We ran r2SCAN with HSE06 band edges on Pr on Zn's site in defect chalcopyrite ZnGa2Se4 (I-4) (remark: 4f levels left out) and found that its ε(1+/1−) − E$_v$ is 2.35 eV and its E$_c$ − ε(1+/1−) is 0.16 eV. When an interstitial H atom (H$_{\mathrm{i}}$) in tetragonal BeCdSn$_2$As$_4$ (I$\bar{4}$) is calculated with r2SCAN+rVV10 with HSE06 band edges, the ε(1+/1−) − E$_v$ is 0.63 eV and the E$_c$ − ε(1+/1−) is 0.21 eV.